Crystal; System; Method; Remark; Result
adsorbate-free Si(100) with tilted dimers in a p(2×2) arrangement; "band of the symmetric N-C stretch of CH3 bonded to N (mixed with the rock of CH3 bonded to N; Si-N stretch of N bonded to two C and Si; one mode per cell) at the reacting site after the step SiMe3(NMe2) → SiMe3* + NMe2*, supercell cross-section 1.2 nm²"; DFT-PBEsol; "not checked against measurements; the product may have lower forms; rough, from few k-points"; infrared intensity (per cell, summed over both in-plane directions) 120 km/mol
β-phase Si3N4 (0001) surface with areal densities of 6.0 NH2/nm² and 6.0 NH/nm²; "band of the antisymmetric C-H stretch of CH3 bonded to N (the lower in wavenumber of 2 such; one mode per cell) at the reacting site after the step N-H* + SiMe2(NMe2)2 → N-SiMe(NMe2)2* + CH4, supercell cross-section 1.5 nm²"; r²SCAN+rVV10; "not checked against measurements; the product may have lower forms"; infrared intensity (per cell, field normal to the surface) 10 km/mol
(101) surface of α-cristobalite SiO2 with 4.9 Q³ silanols/nm²; "band of the C-C stretch of CH bonded to two C and Hf (mixed with the bend of CH bonded to two C and Hf; C-C stretch of CH3 bonded to C; the 3rd highest in wavenumber of 3 such; 2 modes per cell) at the reacting site after the step O-H* + Hf(MeCp)2Me(OMe) → O-Hf(MeCp)2(OMe)* + CH4, supercell cross-section 1.6 nm²"; r²SCAN+rVV10; "not checked against measurements; the product may have lower forms"; infrared intensity (per cell, field normal to the surface) 0.1 km/mol
OH-covered monoclinic HfO2(-111) (2.3 terminal OH nm⁻², 2.3 bridging OH nm⁻²); band of the O-H stretch of OH bonded to Hf (one mode per cell) at the reacting site before the step O-H* + SiMe3Cl → O-SiMe3* + HCl, supercell cross-section 1.3 nm²; r²SCAN+rVV10; not checked against measurements; infrared intensity (per cell, field normal to the surface) 13 km/mol
4H-SiC(0001), with one OH on each top Si atom; band of the bend of OH bonded to Si (3 modes per cell) at the reacting site before the step O-H* + SiMe3(NMe2) → O-SiMe3* + HNMe2, 1.0 nm² cell; DFT-PBEsol; "not checked against measurements; an idealized termination"; infrared intensity (per cell, field normal to the surface) 99 km/mol
otherwise H-terminated Ge(110); band of the Ge-H stretch of GeH bonded to three Ge (one mode per cell) at the reacting site after the step GeH3* → GeH* + H2(g) (at two bonded surface atoms (Ge-GeH3 and Ge-H)), supercell cross-section 1.4 nm²; DFT-PBEsol; "not checked against measurements; the product may have lower forms"; infrared intensity (per cell, field normal to the surface) 4.7 km/mol
AlN(10-10) with 1 ML NH2 atop surface Al and 1 ML H atop surface N (one per site); "band of the Al-N stretch of NH2 bonded to Al (mixed with the motion of the slab's own bonds; the lower in wavenumber of 2 such; 2 modes per cell) at the reacting site before the step N-H* + Hf(NMe2)4 → N-Hf(NMe2)3* + HNMe2, supercell cross-section 0.9 nm²"; r²SCAN+rVV10; not checked against measurements; infrared intensity (per cell, field normal to the surface) 1.5 km/mol
hydroxyl-terminated α-Al2O3(0001) (15.3 μ-OH/nm²); "band of the bend of OH bonded to two Al (the 3rd highest in wavenumber of 3 such; one mode per cell) at the reacting site before the step O-H* + MoOCl4 → O-MoOCl3* + HCl, supercell cross-section 1.4 nm²"; DFT-PBEsol; "not checked against measurements; less sure, as it couples to atoms that were held"; infrared intensity (per cell, field normal to the surface) 3.5 km/mol
clean Si0.75Ge0.25(001)-2×1; band of the antisymmetric Ge-H stretch of GeH3 bonded to Si (one mode per cell) at the reacting site after the step GeH4(g) → GeH3* + H* (at the two atoms of one dimer (bare Si and bare Si)), 2.4 nm² cell; DFT-PBEsol; "not checked against measurements; the product may have lower forms; rough, from few k-points"; infrared intensity (per cell, summed over both in-plane directions) 170 km/mol